Computed values

formula; symmetry; method; computed E_g [eV]
Zn2Mg7As2Te6; P-4m2, No. 115; r2SCAN+rVV10; 0.44
In2Hf5H4; I4/mmm, No. 139; hybrid DFT (HSE06); 0.00
LaTiSbO6; P2/m; DFT (r2SCAN); 3.56
W2In3Se7; P-6, No. 174; DFT (r2SCAN); 1.29
MgNa2SiSe4; C2, No. 5; DFT (r2SCAN); 3.09
Al2BiLaO6; Cmc2_1, No. 36; DFT (r2SCAN); 4.21
half-Heusler PbPtHf; -; hybrid DFT (HSE06); 1.01
K15N16O16BrF32; P1, No. 1; r2SCANh; 3.35